Na at the bcc Mo Σ5 (210)[001] symmetric tilt GB (A = 0.89 nm² per solute) was studied in PBEsol (remark: only its sign in r2SCAN was checked against measurements), where its change in ideal work of separation per segregant atom, Rice-Wang thermodynamic model, segregant at its most favourable site on either fracture surface (negative if embrittling) equals -3.61 eV.
Within r2SCAN, Pd at the Σ17(410)[001] STGB in fcc Cu (A = 0.79 nm² per solute) (remark: only its sign was checked against measurements) is found to have a Rice-Wang change in work of separation per solute atom, solute left in its as-cleaved position (negative if embrittling) of 0.42 eV and a solute-induced change in work of separation, without solute migration to a more stable surface site of 0.09 J m⁻².